{"formula": "tetragonal barium tritelluride", "sg": "P-421m, No. 113", "xc": "r2SCAN", "electron mass in the lightest direction [mₑ]": 0.43, "electron mass in the heaviest direction [mₑ]": 1.25, "electrons' distance to the next band at their edge [eV]": 0.53, "electrons' least distance to the next band, among the states near their edge [eV]": 0.39, "distance from the electrons' edge to the other spin's [eV]": 0.00, "hole mass in the lightest direction [mₑ]": 1.13}
{"formula": "tetragonal In2SnTe", "sg": "I-42d, No. 122", "xc": "r2SCAN", "electron mass in the lightest direction [mₑ]": 0.03, "electron mass in the heaviest direction [mₑ]": 0.03, "electrons' distance to the next band at their edge [eV]": 1.31, "electrons' least distance to the next band, among the states near their edge [eV]": 1.22, "distance from the electrons' edge to the other spin's [eV]": 0.00, "hole mass in the lightest direction [mₑ]": 0.45}
{"formula": "Ca3SnTe4", "sg": "R-3m", "xc": "r²SCAN+rVV10", "electron mass in the lightest direction [mₑ]": 0.39, "electron mass in the heaviest direction [mₑ]": 0.75, "electrons' distance to the next band at their edge [eV]": 0.64, "electrons' least distance to the next band, among the states near their edge [eV]": 0.54, "distance from the electrons' edge to the other spin's [eV]": 0.00, "hole mass in the lightest direction [mₑ]": 0.37}
{"formula": "SrSc2Se4", "sg": "Fd-3m", "xc": "r2SCAN", "electron mass in the lightest direction [mₑ]": 0.77, "electron mass in the heaviest direction [mₑ]": 0.77, "electrons' distance to the next band at their edge [eV]": 0.00, "electrons' least distance to the next band, among the states near their edge [eV]": 0.00, "distance from the electrons' edge to the other spin's [eV]": 0.00, "hole mass in the lightest direction [mₑ]": 2.55}
{"formula": "monoclinic CdSbSe2Cl", "sg": "C2/m, No. 12", "xc": "r²SCAN+rVV10", "electron mass in the lightest direction [mₑ]": 0.15, "electron mass in the heaviest direction [mₑ]": 0.96, "electrons' distance to the next band at their edge [eV]": 0.98, "electrons' least distance to the next band, among the states near their edge [eV]": 0.57, "distance from the electrons' edge to the other spin's [eV]": 0.00, "hole mass in the lightest direction [mₑ]": 0.52}